Rb3Pa3US8 [No. 166] was studied in r²SCAN+rVV10, where its minimum Pa–S interatomic distance equals 2.77 angstrom, its minimum U–S interatomic distance equals 2.80 angstrom and its minimum Rb–S interatomic distance equals 3.31 angstrom.